Simulation summary

| crystal | symmetry | case | method | result |
|---|---|---|---|---|
| Y2ScAlO6 | P-6m2 | - | GGA-PBEsol | lowest ω_opt(Γ) (< 0 if imaginary) 101.7 cm⁻¹; mean electronic dielectric constant ε∞ 4.084; static refractive index n(0) averaged over directions 2.021; birefringence n∥ − n⊥ relative to the optic axis -0.018 |
| MgZnSSe | Pmm2 | ε_[001] = +1%, uniaxial | GGA-PBE | lowest ω_opt(Γ) (< 0 if imaginary) 82.23 cm⁻¹; mean electronic dielectric constant ε∞ 5.359 |